DFT results

| Crystal | Symmetry | Case | Theory | Remark | Result |
|---|---|---|---|---|---|
| UBi2O6 | P-3m1 | - | MACE-MPA-0 (machine-learned potential) | - | volume 14.3 Å³ per atom |
| Sr2Rh4NiP3 | P-4m2 | +2% biaxial strain in the (100) plane | DFT-HSE06 | - | density of states within about 0.2 eV of the Fermi level 0.318 states/eV per atom; spin polarisation near the Fermi level -2.52 %; largest spin moment on one atom 0.896 μB |
| Ti6W5Al | Immm | +3% uniaxial strain along [100] | EAM (force field) | - | energy relative to the unstrained cell 10.78 meV/atom; uniaxial stress, positive in tension 6.901 GPa |
| Sr3Ag2Zn2P4 | P-3m1 | +1.2% biaxial strain in the (10-10) plane | DFT-PBEsol | - | density of states within about 0.4 eV of the Fermi level 0.111 states/eV per atom; energy relative to the unstrained cell 2.203 meV/atom; mean in-plane stress, positive in tension 1.444 GPa |
| MgPb2ZnS4 | I-4 | - | WC | doubtful: it includes the strain energy of another functional's geometry | formation energy -0.67 eV per atom |
| Rb2InBiCl6 | Fm-3m | - | M06-2X | - | theoretical smallest direct gap 3.786 eV; median energy of the optical transitions 8.307 eV |
| Co3Pd2 | P4/mmm | - | vdW-DF-cx | - | net magnetic moment 1.21 μB per atom |
| PtCoCu6 | P4/mmm | +2.4% biaxial strain in the (001) plane, other dimensions held | DFT (LDA) | - | theoretical band gap 0.00 eV |
| Mg2CdZnTe4 | I-42m | - | SCAN+rVV10 | - | hole mass (harmonic mean over directions) 0.355 m_e |
| SnPb2Si13 | P-42m | - | mBJ | - | theoretical smallest direct gap 0.274 eV |
| VTaSiC3 | P3m1 | -1% uniaxial strain along [1-100] | DFT-r2SCAN | - | volume 11.9 Å³ per atom |
| monoclinic hafnia | - | -2.25% biaxial strain in the (001) plane | DFT-PBEsol | - | longest distance from Hf to its first shell of neighbours 2.241 Å; strain normal to the (001) plane 2.274 % |
| Mg2TaO3 | P-3m1 | - | r²SCAN-L | - | volume 9.7 Å³ per atom |
| V3MoC4 | P4/mmm | - | GFN1-xTB (tight binding) | - | volume 9.0 Å³ per atom |
| Pt2Ni3Sn4 | P3m1 | - | DFT (LDA) | - | density of states within about 0.2 eV of the Fermi level 0.443 states/eV per atom |
| vanadium dioxide | C2/m | on the lattice of MnO2 | DFT-r2SCAN | - | net magnetic moment 0.33 μB per atom |
| Cd2SnPbPAs3 | P1 | +2% biaxial strain in the (001) plane | DFT-PBEsol | - | longest distance from Sn to its first shell of neighbours 2.638 Å; strain normal to the (001) plane -2.438 % |
| Cu2Au3Ge | Cmmm | - | DFT-r2SCAN | - | formation energy 0.07 eV per atom |
| 1T-SiTe2 | P-3m1 | - | HISS | - | theoretical band gap 0.00 eV |
| Ta3Nb7 | C2/m | - | DFT-PBEsol | - | density of states within about 0.2 eV of the Fermi level 1.407 states/eV per atom |
| Nb3VAu2 | Pm | - | DFT-r2SCAN | - | density of states within about 0.4 eV of the Fermi level 0.680 states/eV per atom |
| Ti3In2 | R-3m | - | DFT-PBEsol | - | density of states within about 0.2 eV of the Fermi level 0.977 states/eV per atom; spin polarisation near the Fermi level -28.32 %; largest spin moment on one atom 0.561 μB |
| CaCuSb2 | P4/nmm | - | DFT-PBEsol | - | theoretical band gap 0.00 eV |
| Bi2OS2 | P4/nmm | at 2 GPa | CHGNet 0.3.0+D3(BJ) (machine-learned potential) | - | volume 20.1 Å³ per atom |